Computed values

Compound & Symmetry & Method & Remark & First plasmon energy E$_{p}$ (best-conducting or mean polarisation) [eV] \\
\hline
perovskite calcium ruthenium trioxide & - & r2SCAN, for the best-conducting or the mean polarisation & - & 1.36 \\
Ti$_{6}$Ga$_{2}$C & P$\bar{3}$m1, No. 164 & r2SCAN, for the best-conducting or the mean polarisation & above a zero of ε1 at 0.54 eV that is too damped to count & 17.49 \\
Ca7Tl2AlO2 & Cmmm & r2SCAN, for the best-conducting or the mean polarisation & above a zero of ε1 at 0.94 eV that is too damped to count & 8.37 \\
Li$_{5}$Ga$_{6}$ & Cmmm, No. 65 & r2SCAN, for the best-conducting or the mean polarisation & - & 13.09 \\
Na$_{2}$PdP & Cmcm, No. 63 & r2SCAN, for the best-conducting or the mean polarisation & - & 1.34 \\
Sr$_{2}$Nb$_{5}$O$_{9}$ & P4/mmm, No. 123 & r2SCAN, for the best-conducting or the mean polarisation & above a zero of ε1 at 0.90 eV that is too damped to count & 13.32 \\
Nd$_{4}$ZnTe$_{3}$ & Pm$\bar{3}$m, No. 221 & r2SCAN+rVV10, for the best-conducting or the mean polarisation & above a zero of ε1 at 1.89 eV that is too damped to count & 14.50 \\
HfZr$_{5}$N$_{3}$ & Cmmm, No. 65 & r2SCAN+rVV10, for the best-conducting or the mean polarisation & above a zero of ε1 at 1.75 eV that is too damped to count & 14.91 \\